{"formula": "SiH3SiH2 on Rh(211) with 5.6 preadsorbed Cl atoms per nm²", "case": "simulation cell of 1.07 nm² in the surface plane", "xc": "r²SCAN+rVV10//rev-vdW-DF2", "remark": "the same calculation in rev-vdW-DF2 missed its lab check on clean surfaces; a bond is so stretched that an adsorbate may be little more than its pieces; an adsorbed state may be short-lived; the slab's lower magnetic state isn't used", "formation energy referenced to gas-phase SiH4 and H2 [eV]": -2.27, "ΔΔE_ads vs. clean surface (positive = weaker binding) [eV]": 0.71}
{"formula": "Cl on O's site in amorphous In-Ga oxide (In:Ga = 1:5)", "case": "at an O site originally bonded to Ga at 1.87 Å, Ga at 1.91 Å, Ga at 1.92 Å, Fermi level at the conduction band minimum, against ½Cl2 and ½O2", "xc": "DFT (r2SCAN)", "remark": "a learned potential made the glass; not checked against measurements; one site in one model; includes a lasting rearrangement of the glass", "energy of formation for charge state +1 [eV]": 1.76}
{"formula": "interstitial H in the near-interface region of the HfO2/Ga-terminated GaAs(001) system", "case": "0.1 Å into the amorphous HfO2 from interface 2, the lower cation-terminated (001) face of GaAs against HfO2, bonded to 1 O at charge +1, bonded to 1 Ga + 1 Hf at charge -1, Fermi level at the VBM of GaAs, against H2 molecules", "xc": "HISS", "remark": "one site in one model; the H stays a proton, with its electrons on the stack's own atoms; not checked against measurements", "formation energy for a defect charge of 0 [eV]": 1.27}
{"formula": "single F-for-O substitution in a low-density model of amorphous InGaZnO4 at 5.53 g/cm³", "case": "substituting for O that had bonds to Ga (1.90 Å), Zn (2.02 and 2.12 Å) and In (2.11 Å), n-type limit (EF at CBM), ½F2 and ½O2 reservoirs", "xc": "DD-PBE0", "remark": "a learned potential made the glass; not checked against measurements; one site in one model; it settled at another place or with other bonds", "energy of formation for charge state +1 [eV]": -0.62}
{"formula": "SiH3SiHSiH3 adsorbed on Si-terminated C54-TiSi2(111) precovered with 1.7 C6H6 per nm²", "case": "1.82 nm² cell", "xc": "optB88-vdW//rev-vdW-DF2", "remark": "the same calculation in rev-vdW-DF2 missed its lab check on clean surfaces; an adsorbate has partly split", "formation energy referenced to gas-phase SiH4 and H2 [eV]": -0.70}
{"formula": "near-interface hydrogen interstitial in Al2O3/4H-SiC(0001)", "case": "0.4 Å into the amorphous Al2O3 from interface 2, the C face, (000-1), of 4H-SiC against Al2O3, bonded to 1 C at charge +1, bonded to 1 C at charge -1, Fermi level at the VBM of 4H-SiC, against H2 molecules", "xc": "DFT (r2SCAN)", "remark": "one site in one model; includes a wider rearrangement of the stack; not checked against measurements", "formation energy for a defect charge of -1 [eV]": -0.95}
{"formula": "Ti(CH3)Cp2 adsorbed on Si-terminated TiSi(210) (axes b < c < a)", "xc": "rev-vdW-DF2", "remark": "this method missed its lab check", "energy of formation from Ti(s), CH4(g) and H2(g) [eV]": 9.43}
{"formula": "atomic C adsorbed on Ir(211) precovered with 3.7 CHC per nm²", "case": "1.09 nm² cell", "xc": "rev-vdW-DF2", "remark": "this method missed its lab check on clean surfaces; the search may have missed a lower arrangement of the layer", "formation energy referenced to gas-phase CH4 and H2 [eV]": 1.73, "ΔΔE_ads vs. clean surface (positive = weaker binding) [eV]": 0.46}